DFT results

Compound & System & Functional & Remark & Quadrupole coupling C_Q of ¹⁷O [MHz] & Field-gradient asymmetry η \\
\hline
InGaZnO$_{4}$ in the amorphous phase & O atom (of a hydroxyl; neighbours Zn at 2.02 Å (which has 5 O), Zn at 2.14 Å (4 O), In at 2.40 Å (6 O); H at 0.989 Å; 0.99 Å from the defect) at interstitial H (charge -1; as a hydroxyl; nearest metals Zn at 2.4 Å, Zn at 2.4 Å, Zn at 2.5 Å, In at 2.7 Å and Ga at 2.8 Å) & HSE06 on r2SCAN geometries & such values missed their lab check; a learned potential made the glass; metals trap two of the electrons, and in HSE06 such forms are almost never as stable as charge +1; includes a lasting rearrangement of the glass & -4.25 & 0.21 \\